Ag2Hg2SiSe3S2 (space group P1); DFT-r2SCAN; mass per unit volume: 6.26 g/cm³; crystal binding energy relative to isolated atoms: 2.82 eV atom⁻¹
Ni3Sc (space group P-4m2); DFT-r2SCAN; mass per unit volume: 7.19 g/cm³; energy relative to competing phases: 19 meV/atom; crystal binding energy relative to isolated atoms: 4.88 eV atom⁻¹; density of states at the Fermi level: 0.77 per eV per atom
MgK4O3 (space group P2_1); r2SCAN+rVV10; mass per unit volume: 2.75 g/cm³; crystal binding energy relative to isolated atoms: 3.39 eV atom⁻¹
AuBiTe3Cl (space group P-3m1); r2SCAN+D4; mass per unit volume: 7.57 g/cm³; energy relative to competing phases: 61 meV/atom; density of states at the Fermi level: 0.27 per eV per atom